Computed values

amorphous InGaZnO4 quenched at 270 K/ps, O atom (bonded to 1 In and 3 Zn; 3.21 Å from the defect) at an O vacancy holding one H (charge -1; as H on metal; the missing O was bonded to 2 In and 1 Ga; nearest metals Zn at 1.7 Å, In at 2.0 Å, In at 2.5 Å, Zn at 3.0 Å and Ga at 3.5 Å) / r2SCAN (remark: such values missed their lab check; a learned potential made the glass; it may ionize in a larger cell; metals trap two of the electrons, and in HSE06 such forms are almost never as stable as charge +1; the sign means little, as η is near 1) / ¹⁷O quadrupolar coupling constant C_Q: 2.25 MHz / quadrupolar asymmetry: 0.94